DFT results

PBE0 run on monoclinic hafnia (P21/c), complex of Nb at the Hf position and S at the O position (remark: some electrons of Nb_Hf–S_O(-2) may be the host's own; a level of Nb_Hf–S_O may be missing) finished: binding energy for (Nb(Hf)-S(O))[2-] from Nb(Hf)[-] + S(O)[-] (energy released on pairing) = 0.64 eV